Computed values

When gaseous TiH(vinyl)3 (name: hydridotrivinyltitanium) is calculated with ωB97X-D3(BJ), the Hirshfeld atomic charge of Ti is 0.34 e, the net Hirshfeld charge on the single-atom hydrogen ligand of the central titanium is -0.17 e and the Hirshfeld charge on each vinyl ligand is -0.06 e.